Simulation summary

[rev-vdW-DF2] hydroxylated hexagonal La2O3(0001), with 10.0 OH per nm², band of the antisymmetric Si-C stretch of CH3 bonded to Si (mixed with the rock of CH3 bonded to Si; 2 modes per cell) at the reacting site after the step O-H* + SiMe3(NMe2) → O-SiMe3* + HNMe2, 1.2 nm² cell (remark: such values missed their lab check in r2SCAN+rVV10; one of several forms of this termination; the product may have lower forms): intensity-weighted average harmonic wavenumber = 652 cm^-1
[rev-vdW-DF2] hydroxylated α-Al2O3(0001) (15.3 bridging OH/nm²), band of the bend of OH bonded to two Al (the 2nd highest in wavenumber of 3 such; one mode per cell) at the reacting site before the step O-H* + HfBr4 → O-HfBr3* + HBr, 1.4 nm² cell (remark: such values missed their lab check in r2SCAN+rVV10; less sure, as it couples to atoms that were held): harmonic wavenumber = 794 cm^-1
[rev-vdW-DF2] β-Si3N4(0001) with 6.0 NH2 and 6.0 NH per nm², band of the symmetric N-H stretch of weakly hydrogen-bonded NH2 bonded to Hf and Si (one mode per cell) at the reacting site after the step N-H* + Hf(NMe2)4 → N-Hf(NMe2)3* + HNMe2, 1.5 nm² cell (remark: such values missed their lab check in r2SCAN+rVV10; the product may have lower forms): harmonic wavenumber = 3338 cm^-1
[r2SCAN+rVV10] hydroxylated (101) face of α-cristobalite SiO2 with 4.9 OH nm⁻² present as single silanols, loss peak (mostly the O-H stretch of hydrogen-bonded OH bonded to Si) in the infrared difference spectrum (after less before, reacting groups only, field normal to the surface, 20 cm-1 line width) of the step Hf-O-H* + Ti(OMe)4 → Hf-O-Ti(OMe)3* + MeOH (earlier: HfCl4 binds at O-H and loses Cl as HCl, then H2O replaces the grafted group's Cl with OH, releasing HCl (three times)), 1.6 nm² cell (remark: such values missed their lab check in r2SCAN+rVV10; the product may have lower forms): harmonic wavenumber = 3357 cm^-1